Calculated properties

Formula	Symmetry	System	Functional	Remark	Result
In₅N₄	#166	-	r²SCAN+rVV10	the magnetic order is undecided	maximum magnetic moment on an individual atom 0.10 μ_B; magnetization 0.02 T; magnitude of the spin polarization at the Fermi level 72 %
Ba3N2	Ia-3	no spin	r2SCAN	-	average volume per atom 28 Å^3/atom
BeWO₄ (beryllium tungstate)	#186	-	r2SCAN	-	EST (hole) 0.42 eV; single-particle level of the hole polaron measured from the VBM 1.13 eV
NaZr₃Se₆	#162	-	r2SCAN	-	average volume per atom 27 Å^3/atom
Sc₂HfWOs₄(011̄2) surface	#166	-	r2SCAN	-	surface energy γ 2.9 J m-2
NaLiBe₃O₄	#2	-	r2SCAN	-	theoretical density 2.84 g/cm³; formation energy ΔEcp relative to the most competing phases -21 meV atom⁻¹; cohesive energy Ec 5.41 eV per atom
Cs₂NaCaH₅	#107	-	r²SCAN+rVV10	-	average volume per atom 22 Å^3/atom
MgRhIn	#216	-	PBEsol	-	bulk elastic modulus 91 GPa
AlTi₁₅O₃₂	#5	-	r²SCAN+U	-	E_form -3.2 eV per atom
MgZn₃TeS₃	#31	-	r²SCAN+rVV10	-	net magnetization 0.0 μ_B/atom
beta-lutetium pyrosilicate	-	-	G0W0 from r²SCAN (with r²SCAN's spin-orbit coupling added)	-	computed lowest direct energy gap at the G0W0 level including spin–orbit interaction 7.49 eV; computed energy of the minimum direct gap above Eg in G₀W₀ with SO coupling 0.00 eV
Ac₂O₃ (actinium(III) oxide)	#62	-	HSE06	-	computed direct band gap 4.02 eV